Computed values

## magnesium zirconium nitride Mg$_{3}$Zr$_{4}$N$_{7}$ (Cmmm)
r²SCAN+rVV10 results
reflectance contrast between polarisations at 1064 nm: 71 points